DFT results

crystal & symmetry & method & remark & result \\
\hline
RhSc2Y & Immm & r²SCAN & - & resistivity–mean free path product along the worst axis 16.8 ×10⁻¹⁶ Ω m² \\
Ba3O14PbV4 & P-1 & r²SCAN & - & VB1–VB2 splitting 0.13 eV \\
GeN3Y4 & P6_3/mmc & r²SCAN & - & ⟨q_Bader⟩(Y) 1.83 e; ⟨q_Bader⟩(Ge) -1.34 e; ⟨q_Bader⟩(N) -2.00 e \\
CeCs2Np2S6 & C2/m & r²SCAN+rVV10 & - & electron band mass 16.00 m_e \\
BaHfSe3 & C222_1 & r²SCAN+rVV10 & - & V/N 28 A^3/atom \\
C8H10O8P2U & P2_1/c & r²SCAN+rVV10 & - & VB1–VB2 splitting 0.14 eV \\
O8P2Sr3 & P2_1/c & r²SCAN shifted to the HSE06 gap & - & lowest photon energy with direct absorption coefficient α_dir ≥ 1 μm⁻¹ 7.38 eV; calculated onset–gap separation (E_onset − E_gap) 1.27 eV; lowest photon energy with direct absorption coefficient α_dir ≥ 10 μm⁻¹ 7.96 eV; direct absorption coefficient at 589 nm 0.00 per μm; maximum theoretical PV efficiency for a 0.5-micrometer-thick absorber (direct absorption only) 0.0 % \\
Ga3Mn2Ti3 & P-62m & r²SCAN & - & reflectance at 450 nm 50 %; reflectance at 550 nm 53 %; reflectance at 633 nm 58 %; reflectance at 650 nm 59 % \\
orthorhombic perovskite O3ScTb & - & r²SCAN & 4f levels left out & pressure derivative of the band gap 9.7 meV/GPa; calculated band-gap deformation potential dE_g/d ln V -1.72 eV; calculated logarithmic volume derivative of the minimum direct bandgap -1.72 eV; hydrostatic bulk modulus 178 GPa \\
AlGa2Y6 & Immm & r²SCAN & - & Y 4d contribution to N(EF) in states per eV per Y atom 0.50; Ga 4s contribution to N(EF) in states per eV per Ga atom 0.007; Ga 4p contribution to N(EF) in states per eV per Ga atom 0.19; Al 3p contribution to N(EF) in states per eV per Al atom 0.088 \\
Cl6CsCuZn2 & C2/c & r²SCAN+rVV10 & - & energy above hull (E_hull) 57 meV/atom; cohesive energy per atom 3.05 eV per atom; D_calc 3.08 g/cm^3 \\
GeHg3O4 & P1 & HSE & - & calculated energy band gap 2.8 eV \\
AgAl2Ga9 & C2/m & r²SCAN & - & imaginary dielectric function ε2 (interband only) at 0.5 eV 179; imaginary dielectric function ε2 (interband only) at 0.75 eV 73; imaginary dielectric function ε2 (interband only) at 1 eV 48; imaginary dielectric function ε2 (interband only) at 1.25 eV 44; imaginary dielectric function ε2 (interband only) at 1.5 eV 39; imaginary dielectric function ε2 (interband only) at 2 eV 34 \\
AlAu3Pd6 & P2_1/m & r²SCAN & - & V/N 16 A^3/atom \\
Y6TeO12 & R-3 & r²SCAN & - & pressure derivative of the band gap 19.3 meV/GPa; calculated band-gap deformation potential dE_g/d ln V -2.97 eV; calculated logarithmic volume derivative of the minimum direct bandgap -3.29 eV; hydrostatic bulk modulus 154 GPa \\
Rb2S6SnY2 & C2/m & r²SCAN+rVV10 shifted to the HSE06 gap & - & calculated onset–gap separation (E_onset − E_gap) 0.32 eV; lowest photon energy with direct absorption coefficient α_dir ≥ 10 μm⁻¹ 2.95 eV; direct absorption coefficient at 589 nm 0.00 per μm; maximum theoretical PV efficiency for a 0.5-micrometer-thick absorber (direct absorption only) 7.2 % \\
Sn3Zr & Cmcm & r²SCAN & - & dNN(Sn–Sn) 2.89 Å; dNN(Zr–Sn) 3.06 Å \\
F5HPb & C2/c & r²SCAN+rVV10 & - & principal component of the electric field gradient at the lead site -44.1 ×10²¹ V/m²; Pb quadrupolar asymmetry parameter ηQ 0.64; principal component of the electric field gradient at the hydrogen site 0.87 ×10²¹ V/m²; H quadrupolar asymmetry parameter ηQ 0.21; magnitude of CQ(H) 0.060 MHz; highest nuclear quadrupole resonance frequency of hydrogen 0.048 MHz \\
AuLiS2Sr & P2/c & r²SCAN & - & 5d-projected electron count per Au site in the occupied bands 9.5; normalized first moment of the occupied Au 5d projected density of states about the VBM -3.42 eV; 3p-projected electron count per S site in the occupied bands 5.2; normalized first moment of the occupied S 3p projected density of states about the VBM -2.10 eV \\
CuGa4Mg5 & P4/mmm & r²SCAN & - & ΔEf -0.1 eV per atom \\
ZnSc6Se3S2 & C2/m & r²SCAN & - & ⟨q_Bader⟩(Zn) -1.93 e; ⟨q_Bader⟩(Sc) 1.59 e; ⟨q_Bader⟩(Se) -1.47 e; ⟨q_Bader⟩(S) -1.61 e \\
Ge4Sr3Zn4 & Immm & r²SCAN & - & dNN(Zn–Ge) 2.45 Å; dNN(Sr–Ge) 3.31 Å; dNN(Sr–Zn) 3.31 Å \\
Ge12Pt4U & Im-3 & r²SCAN & - & DOS(EF) (with SOC) 0.43 per eV per atom \\
Lu3NTl & Pm-3m & r²SCAN & - & unscreened intraband plasma energy 3.36 eV; lowest-energy plasmon 0.74 eV; interband transition threshold 0.97 eV; width Δ(ħω) of the transparency band above the plasmon 0.23 eV; fraction of incident sunlight absorbed by an opaque specimen 53 %; T_vis of a 10 nm film 22 % \\
MnPtGe & P-6m2 & r²SCAN & - & absolute local spin moment on Mn including SOC 4.05 μ_B; total spin mag. moment incl. SO coupling 3.93 μB per formula unit \\
FeGeO3 & C2/c & r²SCAN+U & - & electron band mass 0.38 m_e \\
CaSn2Te4 & Cmcm & r²SCAN+rVV10 & - & K0 39 GPa \\
B2Nb2V & P4/mbm & r²SCAN & - & imaginary dielectric function ε2 (interband only) at 3 eV 18; imaginary dielectric function ε2 (interband only) at 5 eV 13 \\
V5W2Cr & I4/mmm & r²SCAN & - & shear modulus 64.0 GPa; elastic modulus (E) 174 GPa; Poisson's ratio (μ) 0.36; D_calc 10.2 g/cm^3; hydrostatic bulk modulus 207 GPa; A^U 0.55 \\
CaCdO6Si2 & P-1 & r²SCAN & - & electron band mass 0.49 m_e \\
Sr3BiP & Pm-3m & HSE & - & calculated energy band gap 0.4 eV \\
Au2RuCl6 & C2/c & r²SCAN+rVV10 & - & ΔEf -0.5 eV per atom \\